Calculated properties

* TiRe(100) on AlInP2(100) [zincblende (110)]: r²SCAN+rVV10 shortest nearest-neighbour distance across the interface 2.36 angstrom, potential step due to the interface dipole -0.26 eV
* PtGe/Si(001): r²SCAN with HSE06 band edges electron Schottky barrier 0.55 eV, hole Schottky barrier 0.57 eV
* tetragonal MoO2(001) on Cs2P3(001): r²SCAN+rVV10 (remark: this method failed a lab check: work of separation) interfacial work of separation 0.45 J/m^2
* Pm-3m CoAl(110) on Ia-3 Lu2O3(110): r²SCAN+rVV10 with HSE06 band edges (remark: this method failed a lab check: a barrier's change between two metals on one substrate) electron Schottky barrier 2.02 eV, hole Schottky barrier 3.70 eV
* Pd3B(010) on ferroelectric orthorhombic HfO2(210): r²SCAN+rVV10 (remark: this method failed a lab check: work of separation) interfacial work of separation 1.42 J/m^2
* Ta on GaP(001): r2SCAN interface energy E_int -0.67 J/m^2
* P-3m1 Ta2C(0001) on P21/c La2SiO5(010): r²SCAN+rVV10 (remark: this method failed a lab check: work of separation) interfacial work of separation 1.35 J/m^2
* TiSe(10-10) on Zr(10-10): r²SCAN+rVV10 interfacial work of separation 2.54 J/m^2, shortest nearest-neighbour distance across the interface 2.56 angstrom, work function difference (film minus the substrate) 0.15 eV
* PtSi/Si(111), with Ge segregated at the interface: r2SCAN interface energy E_int 0.82 J/m^2
* P4/nmm AgLaOS(103) on P-3m1 AgScSe2(10-14): r²SCAN+rVV10 interfacial work of separation 1.41 J/m^2, shortest nearest-neighbour distance across the interface 1.96 angstrom, potential step due to the interface dipole -1.11 eV
* interface between RuAl(110) and BaF2(111) (fluorite type): r²SCAN+rVV10 interfacial spacing d 1.97 angstrom
* VNi2Ga/Si(001): r²SCAN with HSE06 band edges (remark: this method failed its lab check) electron Schottky barrier 0.54 eV, hole Schottky barrier 0.58 eV
* Al(001) on TiB(210) (FeB structure): r²SCAN+rVV10 (remark: this method failed its lab check) interfacial work of separation 3.18 J/m^2, Wad (capped at 2γ_metal) 2.39 J/m^2, Young contact angle θY 0 °
* CrB/AlGaAs2(110): r2SCAN interface energy E_int 2.08 J/m^2
* Pnma IrSi(011) on P-421m AgYTe2(101): r²SCAN+rVV10 (remark: this method failed a lab check: work of separation) interfacial work of separation 1.18 J/m^2
* BeSe(110)/CuCl(110) heterostructure: r²SCAN+rVV10 (remark: not checked against measurements) valence band offset of the film with respect to the substrate -0.99 eV, conduction band offset of the film with respect to the substrate 1.06 eV
* Fm-3m Co2FeAl(110) on Pnma P2O5(100): r²SCAN+rVV10 shortest nearest-neighbour distance across the interface 2.24 angstrom, potential step due to the interface dipole 0.63 eV
* Re2P/4H-SiC(000-1): r2SCAN interface energy E_int 1.81 J/m^2
* Ba0.5Pb0.5Hf0.5Ge0.5O3/BaSnO3 on Ca0.5Pb0.5ZrO3(001): a dielectric-dependent hybrid + spin-orbit coupling valence band offset of the first layer with respect to the second layer 0.664 eV, calculated Eg(first layer) 4.569 eV, calculated Eg(second layer) 3.337 eV
* AlP/Al0.625Ga0.375P on GaAs0.1875P0.8125(001): HSE06 + spin-orbit coupling conduction band offset of the second layer with respect to the first layer 0.210 eV, valence band offset of the first layer with respect to the second layer -0.240 eV, calculated Eg(first layer) 2.229 eV, calculated Eg(second layer) 2.198 eV
* P4/mmm FePt(100) on Fd-3m La2Zr2O7(110): r²SCAN+rVV10 with HSE06 band edges (remark: this method failed a lab check: a barrier's change between two metals on one substrate) electron Schottky barrier 1.39 eV, hole Schottky barrier 4.16 eV
* LiTl(110) on InP(110): r²SCAN+rVV10 (remark: this method failed a lab check: work of separation) interfacial work of separation 1.03 J/m^2
* Al0.25Ga0.75N/Al0.125Ga0.875N on AlN(0001): HSE06 + spin-orbit coupling conduction band offset of the second layer with respect to the first layer -0.153 eV, calculated Eg(first layer) 3.856 eV, calculated Eg(second layer) 3.584 eV
* Y2C3(100) on tetragonal HfO2(001): r²SCAN+rVV10 (remark: this method failed a lab check: work of separation) interfacial work of separation 2.15 J/m^2
* β-In0.25Ga1.75O3/β-Ga2O3 on β-Ga2O3(001): a dielectric-dependent hybrid + spin-orbit coupling conduction band offset of the second layer with respect to the first layer 0.168 eV, calculated Eg(first layer) 4.863 eV, calculated Eg(second layer) 5.041 eV
* hexagonal C(0001) on CsPbF3(110): r²SCAN+rVV10 shortest nearest-neighbour distance across the interface 3.00 angstrom, potential step due to the interface dipole -0.22 eV
* AlAs(111)B/AlP(111)A heterostructure, coincidence cell 4: r²SCAN+rVV10 with dielectric-dependent hybrid r²SCAN band edges (remark: not checked against measurements) valence band offset of the film with respect to the substrate 0.69 eV, conduction band offset of the film with respect to the substrate 0.38 eV
* GaP(110)/triclinic HfZrO4(001) [baddeleyite (001)] heterostructure: r²SCAN+rVV10 with HSE06 band edges valence band offset of the film with respect to the substrate 2.41 eV, conduction band offset of the film with respect to the substrate -0.75 eV
* β-Al0.25Ga1.75O3/β-Al0.75Ga1.25O3 on β-Ga2O3(010): a dielectric-dependent hybrid + spin-orbit coupling conduction band offset of the second layer with respect to the first layer 0.523 eV, calculated Eg(first layer) 5.240 eV, calculated Eg(second layer) 5.781 eV
* rhombohedral MoS2(0001)/SiGe(110) heterostructure: r²SCAN+rVV10 with HSE06 band edges valence band offset of the film with respect to the substrate -0.40 eV, conduction band offset of the film with respect to the substrate 0.00 eV
* MgGeAs2(001)/MgSiAs2(001) heterostructure, coincidence cell 2: r²SCAN+rVV10 with HSE06 band edges (remark: not checked against measurements) valence band offset of the film with respect to the substrate 0.19 eV, conduction band offset of the film with respect to the substrate -0.05 eV
* SnO(001) on SrS(100): r²SCAN+rVV10 interfacial work of separation 0.28 J/m^2, shortest nearest-neighbour distance across the interface 3.58 angstrom, potential step due to the interface dipole 0.22 eV